First-principles data

second intermediate in the aqueous cleavage of the B-O bond of BF2-OSi(OH)3 (a cluster model of borosilicate glass) by two HF, 3 further explicit waters, etchant at 1 mol/L, its parts already together, associative path; at this point: adduct | ωB97M-V/SMD//B3LYP-D4 | Wiberg bond index of the B–O bond to the leaving group 0.60 | IAO partial charge of the central B 1.10 e | partial charge on the leaving oxygen from intrinsic atomic orbital analysis -0.76 e
the first intermediate in the aqueous cleavage of the B-O bond of B(OH)2-OSi(OH)3 (a cluster model of borosilicate glass) by HF, no further explicit waters, etchant at 1 mol/L, associative path; at this point: adduct | ωB97M-V/SMD//B3LYP-D4 | Wiberg bond index of the B–O bond to the leaving group 0.72 | IAO partial charge of the central B 0.95 e | partial charge on the leaving oxygen from intrinsic atomic orbital analysis -0.92 e | WBI of the newly formed B–F bond 0.54